Calculated properties

Q: What does PBEsol give for In-site Bi in hexagonal indium nitride (1/18 substitution)?
A: The substitution energy is 1.87 eV.

Task: estimate the rev-vdW-DF2+SOC result for the MoCoNi (11-20) surface [No. 156] (3.9 Å thick).
Answer: net magnetic moment 0.37 μB per atom